DFT results

lone Ag ad-atom on Ir(100) by r2SCAN+rVV10 => shortest distance to an Ir atom at the most stable adsorption site 2.76 angstrom, height h at the preferred adsorption site, above the top atom of the clean surface 1.96 angstrom, Bader charge in the most favourable adsorption site 0.21 e, magnitude of the adatom's Hirshfeld magnetic moment (spin only) at the lowest-energy site 0.00 μ_B